Simulation summary

Q: What does rev-vdW-DF2 give for a 5-layer stack of BN in Ab Bc Ab Ba Ac stacking (sites lettered from the bottom, anions in capitals) (remark: not checked against measurements)?
A: The Ev vs. top-surface vacuum level is -5.904 eV and the E_CBM w.r.t. the vacuum above the top surface is -1.629 eV.

Q: What does HSE06 on r2SCAN+rVV10 geometries give for a 5-layer stack of MoS2 in AbA CaC AbA BcB CaC stacking (bottom-up stacking notation, uppercase anions) (remark: not checked against measurements)?
A: The energy of the valence band top at the Gamma point measured from the vacuum level above is -5.835 eV, the layer 1 contribution to the VBM (layers counted from the bottom) is 2 %, the layer 2 contribution to the VBM (layers counted from the bottom) is 11 %, the layer 3 contribution to the VBM (layers counted from the bottom) is 32 %, the layer 4 contribution to the VBM (layers counted from the bottom) is 41 % and the layer 5 contribution to the VBM (layers counted from the bottom) is 14 %.

Task: estimate the rev-vdW-DF2 result for 4L-WS2 in the AbA/CaC/BcB/CbC configuration (bottom-up stacking notation, uppercase anions) (remark: not checked against measurements).
Answer: Ev vs. top-surface vacuum level -5.337 eV and E_CBM w.r.t. the vacuum above the top surface -4.239 eV

Task: estimate the optB86b-vdW result for a bilayer of α-In2Se3-type In2S3 (fourfold side down) in AbBcA CaAbC stacking (bottom-up stacking notation, uppercase anions) (remark: not checked against measurements; rough, as the gap is nearly or fully closed; a layer's own planes slip at some shifts, so it may keep its form only by symmetry).
Answer: Ev vs. top-surface vacuum level -7.157 eV and E_CBM w.r.t. the vacuum above the top surface -7.144 eV

Q: What does LDA give for MoSe2 (3 layers, stacking AbA/CaC/AbA) (bottom-up stacking notation, uppercase anions) (remark: not checked against measurements)?
A: The Ev vs. top-surface vacuum level is -5.260 eV and the E_CBM w.r.t. the vacuum above the top surface is -4.322 eV.

Q: What does HSE06 on r2SCAN+rVV10 geometries give for an antiparallel bilayer of CdI2-type ZnCl2 on H-MoTe2 in AbA CbA stacking (sites lettered from the bottom, anions in capitals, strained to a common lattice) (remark: not checked against measurements)?
A: The vacuum-aligned VBM at K (upper-side vacuum) is -5.065 eV, the layer 1 contribution to the VBM (layers counted from the bottom) is 100 %, the layer 2 contribution to the VBM (layers counted from the bottom) is 0.00 %, the E_CBM at K w.r.t. the vacuum above the top surface is -3.538 eV, the projected weight of the lowest-energy conduction band state on layer 1 from the bottom is 100 % and the projected weight of the lowest-energy conduction band state on layer 2 from the bottom is 0.00 %.

Q: What does LDA give for the AcBbA BcCaB structure of bilayer α-In2Se3 with octahedral sides out and tetrahedral sides in (compressive normal stress of 4 GPa across the layers, letters run bottom to top, capital letters denote anions) (remark: not checked against measurements; a layer's own planes slip at some shifts, so it may keep its form only by symmetry)?
A: The Ev vs. top-surface vacuum level is -6.555 eV and the E_CBM w.r.t. the vacuum above the top surface is -6.035 eV.

Q: What does optB86b-vdW give for single-layer MoSe2 stacked on polar single-layer Ga2Se3 with the α-In2Se3 structure (MoSe2 (2×2) rotated 30° on the six-coordinate face of the polar monolayer (√3×√3), the latter strained to match and polarized away from the interface) (remark: not checked against measurements)?
A: The Ev vs. top-surface vacuum level is -5.491 eV and the E_CBM w.r.t. the vacuum above the top surface is -5.023 eV.